Simulation summary

crystal  symmetry  case  measured  theory  remark  result
Mg$_2$Cd$_2$ZnHgO$_6$  Cm  -  -  PBEsol  -  formation energy referenced to the Cm phases of MgCdZnO$_3$ and MgCdHgO$_3$ 4.850 meV per atom
rhombohedral GeBiSbTe₄  R3m  2D form, 1 layer  -  r2SCAN+rVV10  doubtful  E$_{vac}$ − E$_{VBM}$ 5.37 eV
VNbS4  P-6m2  W substituting for Nb, 1 in 4  -  rVV10  -  substitution energy 0.69 eV
ThCd$_3$  -  thin (0001)-oriented layer, around 10 angstroms thick, outermost cadmium swapped out for mercury  -  PBEsol  -  work function φ 3.58 eV
MoSSe  P-3m1  sheet, 2 layers  -  r2SCAN+rVV10  -  EA 4.65 eV
Li$_2$GaAlO$_4$  C2/m  (010) facet, d$_{slab}$ = 4.3 Å  -  PBE+D3(BJ)  -  calculated E$_g$^dir 2.039 eV
HZO  Pmmn  (100) facet, d$_{slab}$ = 7.1 Å  -  HSE06@PBE  -  E$_{vac}$ − E$_{VBM}$ 6.88 eV
GaAlP2  R3m  (11-20) surface, 3.9 Å film  -  PBE  -  E$_{vac}$ − E$_{VBM}$ 5.70 eV
Ta$_2$V  I4/mmm  (110) facet, d$_{slab}$ = 11.2 Å  -  PBEsol  -  DOS within ~0.2 eV of E$_F$ 1.392 states/eV per atom
Cd3F2Br4  I4/mmm  -  -  PBE  doubtful  hole effective mass (harmonic mean over directions) 1.513 m0
wurtzite indium nitride  P6$_3$mc  (10$\bar{1}$0) facet, d$_{slab}$ = 9.3 Å  bulk InN (P63mc): band gap = 0.7 eV (approximate)  HSE06  -  calculated VBM–CBM gap 0.99 eV
NiTeSe  P3m1  -  -  PBE  doubtful: it includes the strain energy of another functional's geometry  E$_{form}$ -0.20 eV per atom
CsInTe$_3$  P2$_1$/c  (010) facet, d$_{slab}$ = 19.9 Å  -  LDA  -  calculated VBM–CBM gap 0.95 eV
CoNiSi2  -  (010) film, about 12 Å thick (on the ordered crystal's own axes)  -  PBEsol  -  work function φ 4.27 eV
Pb$_2$TeS  R$\bar{3}$m  (11$\bar{2}$0) facet, d$_{slab}$ = 8.9 Å  -  HSE06@PBE  -  EA 3.38 eV
FePt2Ni  Pmmm  (110) surface, 8.6 Å film  -  MACE-MPA-0 (machine-learned potential)  -  surface energy σ 1.75 J/m2